DFT results

When CuAsTe (space group Pnma, no. 62) is calculated with BEEF-vdW, the cell volume per atom is 26.3 Å3/atom. We ran PBEsol on Mg2ScIn (space group P4/mmm, no. 123) (remark: without LO-TO splitting) and found that its ω_max(Γ) is 264 cm^-1.